At the HISS level, GaCrInF6 (space group C2) shows a V/N of 17 Å3/atom.
At the r2SCAN level, In4NPAs2 (space group P3m1) shows a D_calc of 5.572 g/cm3, an average nearest-neighbor distance of 2.440 Å, a cell parameter a of 4.091 Å, a c-axis length of 13.45 Å and a mean first-shell distance at the In site of 2.502 Å.
According to rVV10, C16H22Br6F2As2Sn (space group P-1) has a V/N of 14 Å3/atom.
At the HSE06 level, AsAuF6 (space group Fm-3m) (on the lattice of SbAuF6) shows a calculated band-gap energy of 2.7 eV.
According to PET-OMAD-S (machine-learned potential), Al4Cu2Ta3 (space group C2/m) has a G_VRH of 75.32 GPa, an E_VRH of 194.1 GPa, a Hill-averaged Poisson ratio of 0.288, a longitudinal acoustic velocity (polycrystalline average) of 5.151 km s⁻¹, a polycrystalline shear wave velocity of 2.809 km s⁻¹ and a Debye characteristic temperature from elastic data of 377.9 K.
At the MACE-MPA-0 (machine-learned potential) level, Au2Ca4O (space group P21/m) shows a G_VRH of 7.36 GPa, an E_VRH of 20.58 GPa, a Hill-averaged Poisson ratio of 0.398, a longitudinal acoustic velocity (polycrystalline average) of 2.934 km s⁻¹, a polycrystalline shear wave velocity of 1.206 km s⁻¹ and a Debye characteristic temperature from elastic data of 135.9 K.
At the r2SCAN+D3(BJ) level, Pt2SnSe6 (space group C2/m) (uniaxial strain ∥ [010]: +1%) shows an electron effective mass m* of 0.42 mₑ.
At the PBEsol level, Cr3Pb2As2O2 (space group I-4m2) ((001) biaxial strain, ε∥ = -3%, ε⊥ = 0) shows an electronic density of states near the Fermi level (within about 0.2 eV) of 0.621 states/eV per atom, a spin polarization near the Fermi level of 49.18 %, a maximum spin magnetic moment on a single atom of 2.533 μ_B and an average in-plane stress (tensile positive) of -8.031 GPa.
According to rMS-RPBEl, Pd2PtMn (space group P4/mmm) (remark: doubtful: it includes the strain energy of another functional's geometry) has a formation energy from the elements of -0.4 eV/atom.
According to v2-sregTM, Ti3Pd2PtIn3 (space group P-62m) (+3.6% uniaxial strain along [0001]) has an electronic density of states near the Fermi level (within about 0.2 eV) of 0.526 states/eV per atom, a spin polarization near the Fermi level of 23.96 % and a maximum spin magnetic moment on a single atom of 0.331 μ_B.
According to r2SCAN, AlV4 (space group Fmmm) has a calculated band-gap energy of 0.0 eV.
According to LDA, AlIn2TiO6 (space group R3) (-2% (0001) biaxial strain) has an electronic density of states near the Fermi level (within about 0.2 eV) of 0.519 states/eV per atom, a spin polarization near the Fermi level of 91.86 % and a maximum spin magnetic moment on a single atom of 0.703 μ_B.
At the r2SCAN level, Sn2AuNi3 (space group P3m1) shows a D_calc of 10.21 g/cm3, an average nearest-neighbor distance of 2.586 Å, a cell parameter a of 5.171 Å and a c-axis length of 8.576 Å.
According to PBEsol+DMFT, Ir4Mn5 (space group I4/mmm) (at a pressure of 12 GPa) (remark: not the ground state) has a largest persistent d-electron local moment in the paramagnet of 1.549 μ_B, a maximum equal-time d-shell moment of 2.481 μ_B and an effective mass enhancement of 2.008.
At the rVV10 level, C10H6Tl2F4N4 (space group C2/m) (at a pressure of 4 GPa) shows an electron effective mass m* of 1.12 mₑ.
At the r2SCAN level, AlCoSc2Ge (space group C2/m) shows a V/N of 17 Å3/atom.